* tetragonal perovskite BaTiO3, -0.5% uniaxial strain along [100]: GGA-PBE (remark: doubtful) orientationally averaged effective hole mass (harmonic average) 1.283 m0
* K4ZnP2 (#20), +4.5% biaxial strain in the (001) plane: GGA-PBEsol (remark: doubtful) orientationally averaged effective hole mass (harmonic average) 1.394 m0